First-principles data

When TaWSe4 (Pmmn) (+1% uniaxial strain along [001]) is calculated with PBE+D3(BJ), the longest distance from Se to its first shell of neighbours is 2.598 Å and the mean transverse strain is -0.159 %.

When Pb4SSe2Te (Cm) (+1.5% biaxial strain in the (100) plane) is calculated with GGA-PBEsol, the longest distance from Se to its first shell of neighbours is 3.116 Å and the strain normal to the (100) plane is -1.665 %.

When LuAgSe2 (P212121) is calculated with r2SCAN meta-GGA, the longest distance from Se to its first shell of neighbours is 2.830 Å.

We ran rev-vdW-DF2 on ordered GeS0.25Se0.75 (Pmc21) (-3% uniaxial strain along [100]) and found that its longest distance from Se to its first shell of neighbours is 2.615 Å and its mean transverse strain is 1.490 %.

When HfPtSe4 (P2/m) (-1% biaxial strain in the (100) plane) is calculated with PBE+D3(BJ), the longest distance from Se to its first shell of neighbours is 2.661 Å and the strain normal to the (100) plane is 0.876 %.

We ran DFT-LDA on ordered CdS0.625Se0.375 (Pm) (-0.5% uniaxial strain along [001]) and found that its longest distance from Se to its first shell of neighbours is 2.613 Å and its mean transverse strain is 0.179 %.

When Cu2SeSO8 (Amm2) (-2% biaxial strain in the (001) plane) is calculated with GGA-PBEsol, the longest distance from Se to its first shell of neighbours is 1.694 Å and the strain normal to the (001) plane is 1.766 %.

We ran PBE+D3(BJ) on Zr2TiMoSe8 (P2/m) (-3% uniaxial strain along [010]) and found that its longest distance from Se to its first shell of neighbours is 2.672 Å and its mean transverse strain is 0.689 %.

We ran GGA-PBE on Cd2SeSO8 (Amm2) (-1.6% biaxial strain in the (001) plane) and found that its longest distance from Se to its first shell of neighbours is 1.694 Å and its strain normal to the (001) plane is 1.655 %.

When ordered PbSe0.75Te0.25 (C2/m) (+1.5% biaxial strain in the (100) plane) is calculated with GGA-PBEsol, the longest distance from Se to its first shell of neighbours is 3.096 Å and the strain normal to the (100) plane is -1.655 %.